According to DFT-LDA, chalcopyrite SnMgSb2 (compare: mixture) has a DFT-LDA atomic volume of 33.32 A^3/atom and a LDA-calculated formation enthalpy ΔH_f at 0 K of -0.106 eV atom⁻¹.
According to DFT-LDA, pyrochlore-type TcPbO3 (compare: mixture) has a DFT-LDA atomic volume of 13.26 A^3/atom, a LDA-calculated formation enthalpy ΔH_f at 0 K of -1.569 eV atom⁻¹ and a largest magnetic moment on any atom from DFT-LDA of 0.00 Bohr magnetons.